Simulation summary

Q: What does B3LYP-D4/C-PCM give for the second transition state in the aqueous cleavage of the Ge-O bond of Ge(OH)3-OSiH3 (a cluster model of SiGe's oxide) by OH⁻ (no further explicit waters, etchant at 1 mol/L, associative path; at this point: Ge-O breaks)?
A: The Ge–O_LG distance (LG: leaving group) is 2.638 Å and the magnitude of the imaginary wavenumber is 107 cm-1.

Q: What does B3LYP-D4/C-PCM give for transition state 1 in the aqueous-phase Ge–O scission of the GeO₂ model cluster Ge(OH)₃-OGe(OH)₃ by H₃PO₄ (4 further explicit waters, etchant at 1 mol/L, associative path; at this point: Ge-O forms)?
A: The Ge–O_LG distance (LG: leaving group) is 1.804 Å, the magnitude of the imaginary wavenumber is 85 cm-1, the length of the forming Ge–O bond is 2.347 Å and the entering group–reaction centre–leaving group angle is 83 deg.

Q: What does B3LYP-D4/C-PCM give for the first transition state encountered when aqueous F⁻ breaks the Ge-O bond of Ge(OGeH₃)₂(OH)-OGeH₃ (a cluster representing GeO₂) (3 further explicit waters, etchant at 1 mol/L, associative path; at this point: Ge-F forms)?
A: The Ge–O_LG distance (LG: leaving group) is 1.793 Å, the magnitude of the imaginary wavenumber is 96 cm-1, the length of the forming Ge–F bond is 2.454 Å and the entering group–reaction centre–leaving group angle is 172 deg.

Q: What does B3LYP-D4/C-PCM give for the second transition state in the aqueous cleavage of the Ge-O bond of Ge(OH)3-OGe(OH)3 (a cluster model of GeO2) by HF2⁻ (4 further explicit waters, etchant at 1 mol/L, associative path; at this point: H transfer)?
A: The Ge–O_LG distance (LG: leaving group) is 1.970 Å and the magnitude of the imaginary wavenumber is 388 cm-1.

Q: What does B3LYP-D4/C-PCM give for the first reaction intermediate formed when H₃PO₄ breaks the Ge-O bond of Ge(OH)₃-OGe(OH)₃ (a model cluster for GeO₂) in water (6 further explicit waters, etchant at 1 mol/L, associative path; at this point: adduct)?
A: The Ge–O_LG distance (LG: leaving group) is 1.799 Å.

Q: What does B3LYP-D4/C-PCM give for the second transition state in the aqueous cleavage of the Ge-O bond of Ge(GeH3)2(OH)-OGeH3 (a cluster model of germanium's native oxide) by F⁻ (3 further explicit waters, etchant at 1 mol/L, associative path; at this point: Ge-O breaks and H transfer)?
A: The Ge–O_LG distance (LG: leaving group) is 2.271 Å and the magnitude of the imaginary wavenumber is 199 cm-1.

Q: What does B3LYP-D4/C-PCM give for the first transition state in the aqueous cleavage of the Ge-O bond of GeH3-OH by OH⁻ (3 further explicit waters, etchant at 1 mol/L, associative path; at this point: Ge-O forms and H transfer)?
A: The Ge–O_LG distance (LG: leaving group) is 1.881 Å, the magnitude of the imaginary wavenumber is 678 cm-1, the length of the forming Ge–O bond is 2.511 Å and the entering group–reaction centre–leaving group angle is 178 deg.

Q: What does ωB97X-D3(BJ) give for the post-reaction complex for the gas-phase ligand metathesis Hf(CH₃O)₄ + GeH₄ → HfH(CH₃O)₃ + GeH₃OCH₃ (2S+1 = 1)?
A: The Ge–O distance (bond formed in the reaction) is 1.83 Å and the Ge-O Mayer bond order (bond formed by the reaction) is 0.78.